compound	space group	method	crystallographic density D_x [g/cm³]	mean nearest-neighbour (NN) spacing [Å]	lattice parameter along the a axis [Å]	b lattice parameter [Å]	c-axis lattice parameter [Å]	average distance from the Se site to its first coordination shell [Å]
BaSeI	Immm	DFT (r2SCAN)	4.567	3.090	4.675	6.820	15.66	2.399